Simulation summary

interstitial O in a stack of monoclinic HfO₂(010) sandwiched between TiN(001) electrodes, located in the electrode at a distance of 2.3 Å from interface #1, areal concentration 9.4×10¹³ cm⁻² | r2SCAN (remark: one site in one model; the defect moves or rebonds away from this site) | distance from the O atom to its nearest bonded neighbour, Ti: 2.09 Å | qB(O), the net Bader charge: -1.40 e
O_N in an MIM capacitor (orthorhombic Hf₀.₅Zr₀.₅O₂ insulator, TiN(111) electrodes), located in the electrode at a distance of 1.2 Å from interface #1, CN = 6 (Ti), areal concentration 6.3×10¹³ cm⁻² | r2SCAN (remark: one site in one model) | distance from the O atom to its nearest bonded neighbour, Ti: 2.13 Å | qB(O), the net Bader charge: -1.48 e